* La4 O4 Pb3 Sn1 in I4mm: DFT (PBEsol) cell volume per atom 23.3 A^3/atom
* Rh2 Ru1 in P-3m1: vdW-DF2 cell volume per atom 15.2 A^3/atom